Simulation summary

[r2SCAN+U] ZnNiO2 (R-3m), temperature: 300: four-phonon scattering fraction for heat-carrying modes at 300 K from the Boltzmann transport equation with r2SCAN+U = 10.8 %, mean free path at which the normalized cumulative κ_ph reaches 0.5 at 300 K in r²SCAN+U BTE calculations = 33.6 nm